DFT results

With vdW-DF-cx, we obtain for OsCsF6 (R-3) a polycrystalline shear modulus in the Voigt-Reuss-Hill approximation of 7.83 GPa, a polycrystalline Young's modulus (Hill) of 19.87 GPa, an elastic constant C11 of 29.88 GPa, an elastic constant C12 of 8.95 GPa, an elastic constant C13 of 4.20 GPa and an elastic constant C33 of 34.70 GPa.

Calculations on Sc2Ca2O5 (P4/mmm) with rigid-ion Morse (force field) (remark: doubtful: the cell is unstable against strain in DFT) yield a polycrystalline shear modulus in the Voigt-Reuss-Hill approximation of 52.03 GPa, a polycrystalline Young's modulus (Hill) of 138.3 GPa, an elastic constant C11 of 283.4 GPa, an elastic constant C12 of 158.1 GPa, an elastic constant C13 of 49.04 GPa and an elastic constant C33 of 196.2 GPa.

With SevenNet-l3i5 (machine-learned potential), we obtain for Sr2BaS3 (Immm) a polycrystalline shear modulus in the Voigt-Reuss-Hill approximation of 17.77 GPa, a polycrystalline Young's modulus (Hill) of 46.20 GPa, a ν_VRH of 0.300, a vL (polycrystal) of 4.168 km s⁻¹, a transverse acoustic velocity vT in polycrystalline form of 2.229 km s⁻¹ and a θD from elastic constants of 234.4 K.

Calculations on Ba2MgTe2F2 (P-4m2) with SevenNet-0 (machine-learned potential) yield a polycrystalline shear modulus in the Voigt-Reuss-Hill approximation of 15.91 GPa, a polycrystalline Young's modulus (Hill) of 41.86 GPa, an elastic constant C11 of 72.64 GPa, an elastic constant C12 of 23.42 GPa, an elastic constant C13 of 28.21 GPa and an elastic constant C33 of 44.11 GPa.

Calculations on Ga4InSb3P2 (Imm2) with PET-MAD-S 1.6+D3(BJ) (machine-learned potential) yield a polycrystalline shear modulus in the Voigt-Reuss-Hill approximation of 33.66 GPa, a polycrystalline Young's modulus (Hill) of 84.70 GPa, a maximum zone-centre phonon frequency ω_max of the modelled cell of 354.5 cm-1, a ΔE_mix vs. Imm2 InGa4Sb5 and Imm2 InGa4P5 of 51.72 meV/atom, a ν_VRH of 0.258 and an empirically estimated Vickers hardness of 5.083 GPa.

With PET-OMat-S (machine-learned potential), we obtain for MoCoRh5Ge (Pmmm) a polycrystalline shear modulus in the Voigt-Reuss-Hill approximation of 108.7 GPa, a polycrystalline Young's modulus (Hill) of 279.6 GPa, a ν_VRH of 0.287, a vL (polycrystal) of 5.706 km s⁻¹, a transverse acoustic velocity vT in polycrystalline form of 3.121 km s⁻¹ and a θD from elastic constants of 431.9 K.

With r²SCAN, we obtain for NiZnO2 (Pmmm) a polycrystalline shear modulus in the Voigt-Reuss-Hill approximation of 89.33 GPa, a polycrystalline Young's modulus (Hill) of 234.0 GPa, a maximum zone-centre phonon frequency ω_max of the modelled cell of 549.7 cm-1, a maximum local spin moment of 1.602 μ_B, a ν_VRH of 0.309 and a vL (polycrystal) of 6.840 km s⁻¹.

Calculations on GaNaSiO4 (I-4) with PBEsol yield a polycrystalline shear modulus in the Voigt-Reuss-Hill approximation of 26.85 GPa, a polycrystalline Young's modulus (Hill) of 68.82 GPa, an elastic constant C11 of 95.21 GPa, an elastic constant C12 of 31.55 GPa and an elastic constant C13 of 42.11 GPa.

With PET-OMat-S (machine-learned potential), we obtain for Ta7Nb (P4/mmm) a polycrystalline shear modulus in the Voigt-Reuss-Hill approximation of 31.01 GPa, a polycrystalline Young's modulus (Hill) of 88.11 GPa, an elastic constant C11 of 226.7 GPa, an elastic constant C12 of 163.9 GPa, an elastic constant C13 of 163.8 GPa and an elastic constant C33 of 226.9 GPa.

Calculations on AlIn4PAs4 (Imm2) with PET-OMAD-S (machine-learned potential) yield a polycrystalline shear modulus in the Voigt-Reuss-Hill approximation of 27.49 GPa, a polycrystalline Young's modulus (Hill) of 71.20 GPa, a ν_VRH of 0.295, an empirically estimated Vickers hardness of 4.152 GPa, a vL (polycrystal) of 4.298 km s⁻¹ and a transverse acoustic velocity vT in polycrystalline form of 2.318 km s⁻¹.

Calculations on rhombohedral ZrPbO3 (R3c) with PET-OMAD-S (machine-learned potential) yield a polycrystalline shear modulus in the Voigt-Reuss-Hill approximation of 53.64 GPa, a polycrystalline Young's modulus (Hill) of 138.6 GPa, an elastic constant C11 of 208.1 GPa, an elastic constant C12 of 99.40 GPa, an elastic constant C13 of 61.14 GPa and an elastic constant C33 of 158.3 GPa.

With PET-MAD-S 1.6+D3(BJ) (machine-learned potential), we obtain for RhRbTe2 (R3m) a polycrystalline shear modulus in the Voigt-Reuss-Hill approximation of 25.33 GPa, a polycrystalline Young's modulus (Hill) of 64.54 GPa, an elastic constant C11 of 80.84 GPa, an elastic constant C12 of 31.12 GPa, an elastic constant C13 of 30.55 GPa and an elastic constant C33 of 81.95 GPa.